Simulation summary

Calculations on Hg1 Mg3 Se8 Zn4 (space group P3m1, trigonal) with DFT-r2SCAN yield a mean electron mass of 0.14 electron masses. With MACE-MPA-0 (machine-learned potential), we obtain for B2 Ho1 Ni3 (space group P6/mmm, hexagonal) (remark: not the ground state) a bulk modulus of 196 GPa. With HSE06+D3(BJ), we obtain for C14H8Se2 (space group P2_1/c, monoclinic) (+2% biaxial strain in the (100) plane) a calculated smallest direct gap of 3.184 eV and a hole mass (harmonic mean over directions) of 2.933 m_e. Calculations on C16H4Cl4N4 (space group P-1) (at 6 GPa) with HSE06+D3 yield a longest distance from H to its first shell of neighbours of 1.077 Å and a change in volume of -22.09 %. With DFT-r2SCAN, we obtain for C4 Cr4 Sc1 (space group I4/m, tetragonal) a lattice constant a of 7.756 Å, a lattice constant c of 3.070 Å, a density of 5.412 g/cm³, a mean distance to the nearest neighbour of 1.958 Å, a shortest distance from C to its first shell of neighbours of 1.889 Å and a longest distance from C to its first shell of neighbours of 1.950 Å. With DFT-PBEsol, we obtain for tetragonal LaPt2Ge2 a density of states within about 0.2 eV of the Fermi level of 0.557 states/eV per atom. With GLLB-SC, we obtain for Hg1 Pb1 Se2 (space group Pmc2_1, orthorhombic) a calculated smallest direct gap of 1.986 eV. With PET-OMat-S (machine-learned potential), we obtain for Hg3ZnSTe3 (space group R3m) a lowest optical phonon at the zone centre (negative if imaginary) of 16.70 cm⁻¹.